Computed values

ScTaAl2As2 [F222]; r²SCAN; calculated band gap 0.00 eV
monoclinic In4AlPAs4 [Cm, No. 8], -1% biaxial strain parallel to (010); GGA-PBEsol; V/N 26.1 A^3/atom
orthorhombic GeSi5 [Imm2, No. 44], ε_[001] = +3%, uniaxial; HSE06@PBE; calculated lowest direct band-gap energy E_dir 1.734 eV
Cd3Se2Te [P3m1], P3m1 order with 33% unlike pairs; PET-OMat-S (machine-learned potential); E_form -0.56 eV per atom
rhombohedral LuScO3 [R3m, No. 160], ε_[0001] = +1.5%, uniaxial; GGA-PBEsol; V/N 12.9 A^3/atom
akimotoite (MgSiO3) [R-3, No. 148], -2% biaxial strain parallel to (0001); GGA-PBE; out-of-plane strain normal to (0001) 0.883 %
δ′-NbN [P63/mmc], +3% uniaxial strain along [0001], other dimensions held; GGA-PBE; density of states within about 0.2 eV of the Fermi energy 0.196 states/eV per atom; mean carrier speed at the Fermi energy 4.131 10⁵ m/s; strain-induced change in total energy 17.65 meV/atom; longitudinal stress in uniaxial tension (+) or compression (−) 17.17 GPa
Sr2ZrTiO6 [I4/m]; WC; V/N 12.7 A^3/atom
tetragonal La2Cu2V3O10 [I4/mmm, No. 139]; PBE+U; V/N 11.8 A^3/atom
TaSi5C6 [Pm]; MACE-MPA-0 (machine-learned potential); V/N 11.2 A^3/atom
V2O5, two-dimensional crystal, uniaxial Δa/a0 = +3%, with a the shortest lattice vector; r²SCAN; electron affinity 6.72 eV
orthorhombic FeNbO4 [Cmmm, No. 65], -1% biaxial strain parallel to (001); GGA-PBEsol (remark: not the ground state); d_max from Nb to its first coordination shell 1.996 Å; out-of-plane strain normal to (001) 0.650 %
orthorhombic Ba2BiTaO6 [Pmm2, No. 25]; GGA-PBEsol (remark: doubtful); orientationally averaged effective hole mass (harmonic average) 0.945 m0
Hg2CdTe3 [P3m1], on the lattice of Hg2ZnTe3; GGA-PBEsol (remark: doubtful: the k-mesh, or the interpolation on it, may be too coarse); VRH shear modulus G 10.24 GPa; aggregate Young's modulus Y (VRH) 28.99 GPa; elastic stiffness constant C11 74.58 GPa; elastic stiffness constant C12 52.92 GPa; elastic stiffness constant C13 44.53 GPa; elastic stiffness constant C33 81.40 GPa
monoclinic InGa2Al3P6 [Pm, No. 6], +1% biaxial strain parallel to (010); GGA-PBEsol; a 5.565 Å; length of lattice vector b 3.883 Å; c lattice constant 11.86 Å; volumetric mass density 3.375 g/cm^3; mean nearest-neighbour distance 2.386 Å; minimum distance from Ga to its nearest neighbors 2.368 Å
hexagonal Ga3PAs2 [P63mc, No. 186]; GGA-PBEsol; calculated lowest direct band-gap energy E_dir 0.730 eV
YCI, two-dimensional crystal, uniaxial Δa/a0 = +1.5%, with a the shortest lattice vector; DFT-LDA; density of states within about 0.2 eV of the Fermi energy 0.265 states/eV per atom
monoclinic ordered Mg0.4Zn0.6O [Cm, No. 8], +2.4% biaxial strain parallel to (001); r²SCAN; calculated lowest direct band-gap energy E_dir 2.073 eV; vs experiment: Mg0.4Zn0.6O (alloy, wurtzite, P63mc): optical gap 4.35 eV (film, 298 K, approximate, excitonic absorption edge, barrier layers, optical transmittance)
hexagonal Y3CCl5 [P-62m, No. 189]; AM05; E_form -1.32 eV per atom
orthorhombic ZrTaSiGe [Pmm2, No. 25], +1% biaxial strain parallel to (010); PET-OMat-S (machine-learned potential); V/N 17.8 A^3/atom
trigonal ZrSiC2 [P3m1, No. 156]; GGA-PBEsol (remark: without LO-TO splitting); highest phonon wavenumber at q = 0 (without LO–TO splitting) 844 cm⁻¹
Pd5B [I4/mmm], +2.4% uniaxial strain along [110]; GGA-PBE; density of states within about 0.2 eV of the Fermi energy 0.708 states/eV per atom; strain-induced change in total energy 4.053 meV/atom; longitudinal stress in uniaxial tension (+) or compression (−) 3.868 GPa
AlOCl [Pmmn], -2% uniaxial strain along [100]; r2SCAN+rVV10 (remark: without LO-TO splitting); highest phonon wavenumber at q = 0 (without LO–TO splitting) 820 cm⁻¹
NiZnSb [F-43m], +1.5% uniaxial strain along [111], other dimensions held; DFT-LDA; density of states within about 0.2 eV of the Fermi energy 0.381 states/eV per atom; mean carrier speed at the Fermi energy 8.255 10⁵ m/s